Calculated properties

gaseous SiF2I, name: difluoroiodosilyl radical by binary-encounter-Bethe (BEB) theory on G0W0 levels//ωB97X-D3(BJ) (remark: this method missed its lab check) → peak total electron-impact ionisation cross-section 9.81 Å²
gaseous SbCl3(py), name: trichloro(pyridine)antimony by binary-encounter-Bethe (BEB) theory on Hartree-Fock orbitals with an ωB97M-V threshold (remark: this method missed its lab check) → peak total electron-impact ionisation cross-section 24.9 Å²
gaseous MoCl(OEt), name: chloro(ethoxo)molybdenum by binary-encounter-Bethe (BEB) theory on G0W0 levels//ωB97X-D3(BJ) (remark: not checked against measurements) → peak total electron-impact ionisation cross-section 17.1 Å², peak position of the electron-impact ionization cross section 72 eV
gaseous BH3(OMe2), name: (dimethyl ether)trihydridoboron by binary-encounter-Bethe (BEB) theory on G0W0 levels//ωB97X-D3(BJ) (remark: this method missed its lab check) → peak total electron-impact ionisation cross-section 11.0 Å²
gaseous BH2(CF3), name: (trifluoromethyl)borane by binary-encounter-Bethe (BEB) theory on Hartree-Fock orbitals with an ωB97M-V threshold (remark: this method missed its lab check) → peak total electron-impact ionisation cross-section 6.50 Å²
gaseous IrFCl3, name: trichlorofluoroiridium by binary-encounter-Bethe (BEB) theory on G0W0 levels//ωB97X-D3(BJ) (remark: not checked against measurements) → peak total electron-impact ionisation cross-section 16.3 Å², peak position of the electron-impact ionization cross section 78 eV
gaseous SiH(CF3), name: hydrido(trifluoromethyl)silicon by binary-encounter-Bethe (BEB) theory on Hartree-Fock orbitals with an ωB97M-V threshold (remark: this method missed its lab check) → peak total electron-impact ionisation cross-section 7.53 Å²
gaseous Zn(tBu)2, name: bis(tert-butyl)zinc by binary-encounter-Bethe (BEB) theory on Hartree-Fock orbitals with an ωB97M-V threshold (remark: this method missed its lab check) → peak total electron-impact ionisation cross-section 24.5 Å²
gaseous GeH2(NCMe), name: (acetonitrile)dihydridogermanium by binary-encounter-Bethe (BEB) theory on G0W0 levels//ωB97X-D3(BJ) (remark: this method missed its lab check) → peak total electron-impact ionisation cross-section 11.8 Å²
gaseous WClBr3, name: tribromochlorotungsten by binary-encounter-Bethe (BEB) theory on G0W0 levels//ωB97X-D3(BJ) (remark: not checked against measurements) → peak total electron-impact ionisation cross-section 21.4 Å², peak position of the electron-impact ionization cross section 63 eV
gaseous SbI, name: antimony monoiodide by binary-encounter-Bethe (BEB) theory on G0W0 levels//ωB97X-D3(BJ) (remark: this method missed its lab check) → peak total electron-impact ionisation cross-section 11.1 Å²
gaseous CH2I, name: iodomethyl radical by binary-encounter-Bethe (BEB) theory on Hartree-Fock orbitals with an ωB97M-V threshold (remark: this method missed its lab check) → peak total electron-impact ionisation cross-section 7.96 Å²
gaseous SiH3Cl, name: chlorosilane by binary-encounter-Bethe (BEB) theory on G0W0 levels//ωB97X-D3(BJ) (remark: this method missed its lab check) → peak total electron-impact ionisation cross-section 7.80 Å²
gaseous Ge(SMe)4, name: tetrakis(methanethiolato)germane by binary-encounter-Bethe (BEB) theory on G0W0 levels//ωB97X-D3(BJ) (remark: this method missed its lab check) → peak total electron-impact ionisation cross-section 32.8 Å²
gaseous SiF3(SH), name: trifluoro(sulfanyl)silane by binary-encounter-Bethe (BEB) theory on G0W0 levels//ωB97X-D3(BJ) (remark: this method missed its lab check) → peak total electron-impact ionisation cross-section 9.08 Å²
gaseous Mo(EtCp)2, name: bis(ethylcyclopentadienyl)molybdenum by binary-encounter-Bethe (BEB) theory on G0W0 levels//ωB97X-D3(BJ) (remark: not checked against measurements) → peak total electron-impact ionisation cross-section 44.4 Å², peak position of the electron-impact ionization cross section 68 eV
gaseous As(NH2)(OtBu)2, name: aminobis(tert-butoxy)arsine by binary-encounter-Bethe (BEB) theory on Hartree-Fock orbitals with an ωB97M-V threshold (remark: this method missed its lab check) → peak total electron-impact ionisation cross-section 29.2 Å²
gaseous VS2, name: vanadium disulfide by binary-encounter-Bethe (BEB) theory on G0W0 levels//ωB97X-D3(BJ) (remark: not checked against measurements) → peak total electron-impact ionisation cross-section 12.4 Å², peak position of the electron-impact ionization cross section 62 eV
gaseous MoCl4(PMe3)2, name: tetrachlorobis(trimethylphosphine)molybdenum by binary-encounter-Bethe (BEB) theory on G0W0 levels//ωB97X-D3(BJ) (remark: not checked against measurements) → peak total electron-impact ionisation cross-section 48.7 Å², peak position of the electron-impact ionization cross section 66 eV
gaseous CoCp(py), name: (cyclopentadienyl)(pyridine)cobalt by binary-encounter-Bethe (BEB) theory on G0W0 levels//ωB97X-D3(BJ) (remark: not checked against measurements) → peak total electron-impact ionisation cross-section 31.9 Å², peak position of the electron-impact ionization cross section 78 eV
gaseous GaMe3(NMe3), name: trimethyl(trimethylamine)gallium by binary-encounter-Bethe (BEB) theory on Hartree-Fock orbitals with an ωB97M-V threshold (remark: this method missed its lab check) → peak total electron-impact ionisation cross-section 22.7 Å²
gaseous SbCl3(NHMe2), name: trichloro(dimethylamine)antimony by binary-encounter-Bethe (BEB) theory on G0W0 levels//ωB97X-D3(BJ) (remark: this method missed its lab check) → peak total electron-impact ionisation cross-section 23.9 Å²
gaseous BH2(OMe), name: methoxyborane by binary-encounter-Bethe (BEB) theory on G0W0 levels//ωB97X-D3(BJ) (remark: this method missed its lab check) → peak total electron-impact ionisation cross-section 7.11 Å²
gaseous GaCl2(OH), name: dichloro(hydroxo)gallium by binary-encounter-Bethe (BEB) theory on Hartree-Fock orbitals with an ωB97M-V threshold (remark: this method missed its lab check) → peak total electron-impact ionisation cross-section 9.95 Å²